Formula, Symmetry, Case, Theory, Remark, Result
Mn1 Pt5, Cmmm, -, r²SCAN+rVV10, -, D(E) averaged from about 0.2 eV below to about 0.2 eV above EF 0.798 states/eV per atom; spin polarization near the Fermi level 20.32 %; maximum local spin moment 4.138 μ_B
Cu1 O1 Sc2, R3m, -1.5% biaxial strain in the (0001) plane, r2SCAN meta-GGA, without LO-TO splitting, ω_max(Γ) 380 cm-1
Ag2 Pb1 Se2, I4/mmm, -, DFT (PBEsol), -, c44 14.01 GPa; median of the optical transition energies 1.867 eV; Poisson's ratio (Hill) 0.360; polycrystalline longitudinal sound velocity 3.325 km s⁻¹; polycrystalline shear wave velocity 1.555 km s⁻¹; Debye temperature ΘD from the average sound velocity 185.4 K
Au7 Ge1, Fm-3m, -, HSE06 hybrid DFT, -, ΔEf 0.06 eV per atom
wurtzite BP, -, +2.25% biaxial strain in the (11-20) plane, r2SCAN meta-GGA, -, E_strained − E_unstrained 16.41 meV/atom; half-trace of the in-plane stress tensor (compression negative) 9.593 GPa
AgAl3, Pmmn, -, DFT (PBEsol), -, volume 16.2 Å³ per atom
VMnGa, I4mm, -1.5% uniaxial strain along [001], DFT (PBEsol), -, calculated electronic band gap 0.00 eV
Ag1 Au1 Y2, Amm2, -, HSEsol, -, volume 23.6 Å³ per atom